Simulation summary

| formula | case | theory | remark | ¹⁷O quadrupole coupling constant (C_Q) [MHz] |
|---|---|---|---|---|
| amorphous InGaZnO4 of low density (5.53 g/cm³) | O atom (bonded to 1 In, 1 Ga and 2 Zn; 3.54 Å from the defect) at interstitial H (charge +1; as a hydroxyl; nearest metals In at 2.6 Å, In at 2.6 Å, Ga at 2.8 Å, Zn at 3.1 Å and In at 3.1 Å) | LAK on r²SCAN geometries | such values missed their lab check; a learned potential made the glass; includes a lasting rearrangement of the glass | 2.56 |